Q: What does r2SCAN ΔSCF on HSE06 geometries give for an O atom (bonded to 4 Hf at 2.05 to 2.27 Å; 2.6 Å from the defect's centre; 4.4 Å into the amorphous HfO2 from the interface) at an O vacancy (charge 0; 4.2 Å into the amorphous HfO2 from the interface) in a stack of HfO2 on Si(001) (remark: atoms' shifts narrowly missed their lab check; one small model of the interface)?
A: The O 1s XPS peak shift toward higher binding energy from the average position inside the amorphous HfO2 before the defect is introduced is 0.40 eV.

Q: What does HSE06 ΔSCF on r2SCAN geometries give for interstitial O next to interstitial O in β-Si3N4 (space group P63/m) (charge -2, on the N site with 3 Si at 1.73 to 1.74 Å, atom: O with 3 Si at 1.67 to 2.00 Å, part of the defect) (remark: such values missed their lab check)?
A: The O 1s BE shift referenced to the oxygen-on-nitrogen defect with charge +1 is -4.48 eV.